Simulation summary

The (001) surface of TiTaGe (I4/mmm) (14.1 Å film) was studied in DFT-PBEsol, where its surface energy σ equals 1.59 J m-2.
Fe substituting for V in A15 V3Au (Pm-3n) (1 in 24) was studied in DFT (LDA) (remark: doubtful: it includes the strain energy of another functional's geometry), where its substitution energy equals 0.28 eV.
Within TASK, InAlTe3(010) (Cc) (6.4 Å thin film) is found to have a CBM depth below vacuum of 3.91 eV.
Within DFT-PBEsol, ScBi2Se4Cl (C2/m) is found to have a formation energy per atom of -0.89 eV atom⁻¹.
Within DFT-r2SCAN, phosphorus-site arsenic (As_P) in Hf2PSe (R3m) (doped with 14.3% arsenic) is found to have a unit-cell edge length a of 3.648 angstrom, a lattice constant c of 19.68 angstrom, a mean distance between the dopant and its 6 nearest neighbours of 2.630 angstrom and a ΔV_atom/V_atom of 0.777 %.
Bismuth-site lead (Pb_Bi) (site 2 of 2) in La4Bi3Te (I4/mmm) (doped with 16.7% lead) was studied in r2SCAN+SOC, where its DOS within ~0.4 eV of EF equals 0.298 states/eV per atom.
Nickel-site cobalt (Co_Ni) (9-fold site) in Hf2TiPt2Ni2As4 (Pm) (substituted fraction x = 1/6) was studied in r2SCAN+rVV10 (remark: doubtful: it includes the strain energy of another functional's geometry), where its substitution energy equals 0.30 eV.
Within DFT-HSE06, RbAuS2O8 (P-1) is found to have a calculated largest energy gap near the Fermi level of 3.646 eV and a calculated HOMO-LUMO energy gap ΔEHL of 3.646 eV.